First-principles data

LaYO3 in P-3m1, N substituting for O (next to 4 Y), 5.56% N; r2SCAN; net spin magnetization integrated over the cell 1 Bohr magnetons; largest on-site spin moment 0.496 Bohr magnetons
BaSrTiSnO6 in I-4, Ti-site Ni, 1 in 4; PBEsol; substitution energy E_sub 8.8 eV
TiNbO4, (010) film, about 10 Å thick ({110} on the underlying tetragonal axes), with S for the outermost O; LDA; theoretical energy band gap 0.0 eV
ullmannite-type PdSbS in P213, (001) surface, 6.3 Å film; PBE; E_surf 0.4 J/m^2
LaAgO2 in R-3m, (11-20)-oriented surface, 7.7 Å film; PBE+D3; ionisation energy 4.3 eV
GaAlO3 in R3c, (11-20) surface, 9.8 Å film; PBE; CBM depth below vacuum 4.8 eV
B11 TiCu, (100)-oriented surface, 9.4 Å film; PBE; DOS near E_F (about ±0.2 eV) 0.873 states/eV per atom
TaNO in C2/m, (001)-oriented surface, 6.4 Å film; PBEsol; CBM depth below vacuum 4.2 eV
MnCrGe2 in Fm-3m, (110)-oriented surface, 4.1 Å film; LDA; mean NN distance 2.529 angstrom; slab thickness between the outermost nuclei 2.527 angstrom; shortest interatomic distance 2.520 angstrom
Na2LiF3 in P-3m1; PBE; volume per atom 12 Å³ per atom
ZrV2N3 in P-3m1; PBEsol; volume per atom 10 Å³ per atom
CdPbSeTe in P3m1, (11-20)-oriented surface, 9.2 Å film; PBEsol; theoretical energy band gap 1.3 eV